1. Mg2Ga in P-62m, Ca substituting for Mg (13-fold site), 1 in 18: PBEsol (remark: doubtful) density of states within about 0.4 eV of the Fermi level 0.335 states/eV per atom
2. Heusler FeCo₂Ga, Hf-for-Ga substitution, 25% Hf: LDA density of states within about 0.4 eV of the Fermi level 0.848 states/eV per atom, spin polarisation near the Fermi level -51.64 %, net spin moment of the cell 19.23 μB, largest spin moment on one atom 2.757 μB
3. Hf₅Fe₄Cu in P4/mmm, (101) surface plane, 9.1 Å film: r2SCAN mean distance to the nearest neighbour 2.578 Å, distance between the film's outermost nuclei 8.130 Å, shortest distance between two atoms 2.447 Å
4. Cd₃ZnSTe₃ in R3m, (11-20) surface plane, 6.6 Å film: HSE06 ionization potential 5.88 eV
5. Ti₃RuPd₄ in P4/mmm, (110) surface plane, 11.2 Å film: PBEsol work function 4.51 eV
6. Ca₂OPo in P4/nmm: HSE06 lattice constant a 4.569 Å, lattice constant c 9.198 Å, density 5.277 g/cm³, mean distance to the nearest neighbour 2.525 Å, mean distance from Ca to its nearest neighbour 2.313 Å
7. NiCu₂Al₂ in R3m, neutral vacancy on the Al sublattice (next to 6 Al and 6 Cu), 35-atom cell: r2SCAN mean outward shift of the defect site's first shell of neighbours -0.016 Å, largest shift of a host atom 0.057 Å
8. In4N3As in P3m1, (11-20) surface, 7.3 Å film: N12 (remark: doubtful: it includes the strain energy of another functional's geometry) surface energy 0.59 J/m²
9. TaCo₂Cu in P4/mmm, Zr-for-Ta substitution, 1 in 8: HSE06 (remark: doubtful: the average over energy may be far from the value at the Fermi level itself, and can even change the other way) density of states within about 0.4 eV of the Fermi level 0.141 states/eV per atom
10. TiNbAl6 in C2/m, (010) surface, 3.8 Å film: r2SCAN mean distance to the nearest neighbour 2.646 Å, distance between the film's outermost nuclei 2.135 Å, shortest distance between two atoms 2.592 Å
11. Zr2TiSn in P4/mmm, Hf substituting for Zr, 1 in 16: r2SCAN+SOC density of states within about 0.4 eV of the Fermi level 1.192 states/eV per atom
12. Fe₅Pt₃Ni₂ in P4/mmm, Pd-for-Ni substitution, 25% Pd: PBEsol lattice constant a 2.639 Å, lattice constant c 18.18 Å, mean distance from the doped site to its 12 nearest neighbours 2.600 Å, change in volume per atom 1.751 %
13. AcOBr in P4/nmm, Se substituting for Br, 25% Se: HSE06 calculated widest gap near the Fermi level 3.311 eV, calculated gap between filled and empty levels 1.011 eV, net spin moment of the cell 1 μB, largest spin moment on one atom 0.488 μB
14. Rb₂KTeH in P4/mmm, neutral native K interstitial, 40-atom cell: LDA calculated widest gap near the Fermi level 2.233 eV, calculated gap between filled and empty levels 0.000 eV
15. Ag₃NbS₄ in P-43m, Zn-for-Ag substitution, 1 in 12: r2SCAN+D3(BJ)-ATM net spin moment of the cell 1 μB, largest spin moment on one atom 0.288 μB
16. Ga6P4SbAs in C222, neutral P-on-Ga antisite (next to 4 P), 48-atom cell, from the pure elements: PBEsol defect formation energy 2.49 eV
17. Mg₂La₃Pt₂AuIn in Amm2, (010) surface plane, 6.6 Å film: HSE06 (remark: doubtful: it includes the strain energy of another functional's geometry) surface energy 1.12 J/m²
18. Nb12Ta3Mo in Amm2: PET-OMAD-S (machine-learned potential) shear modulus (Hill average) 26.78 GPa, Young's modulus (Hill average) 76.05 GPa, highest zone-centre vibration of the computed cell 217.3 cm⁻¹, energy of mixing from Nb3Mo and Nb3Ta in the I4/mmm structure -2.879 meV/atom, Poisson's ratio (Hill average) 0.420, longitudinal speed of sound in a polycrystal 4.306 km/s
19. VMo, thin (001)-oriented layer, about 12 Å thick ({100} on the underlying cubic axes), with Cr for the outermost Mo: r2SCAN (remark: doubtful) net moment 0.51 μB per atom
20. CaYIn₆ in P4/mmm, Sr-for-Y substitution, 1 in 4: r2SCAN substitution energy 0.62 eV
21. ordered W₀.₇₅Mo₁.₂₅N in Pmm2, neutral vacancy on the W sublattice (site 1 of 3), 24-atom cell, from the pure elements: r2SCAN defect formation energy 0.57 eV
22. Sc₈Ag₃AuHg₂Al₂ in Cm: PBEsol energy of formation -0.47 eV per atom
23. VCr₇C₄O₄ in Cm: PBEsol (remark: doubtful) energy of formation -0.76 eV per atom
24. CoCu in R-3m, (10-11) surface plane, 4.3 Å film: HISS (remark: doubtful: the cells may be in different spin or electronic states, so their differences needn't come from the stated change) density of states within about 0.2 eV of the Fermi level 0.248 states/eV per atom, spin polarisation near the Fermi level -9.82 %